{"formula": "Sn8AuNi", "sg": "#21", "case": "+1% biaxial strain in the (001) plane", "xc": "DFT (LDA)", "average DOS within approximately ±0.2 eV of the Fermi level [states/eV per atom]": 0.400, "mean biaxial stress (tension positive) [GPa]": 1.338}
{"formula": "LuSi2NbO8", "sg": "I-4m2", "case": "+3% biaxial strain in the (001) plane, other dimensions held", "xc": "SevenNet-l3i5+D3(BJ) (machine-learned potential)", "E(ε) − E(0) [meV per atom]": 26.59, "mean biaxial stress (tension positive) [GPa]": 11.73}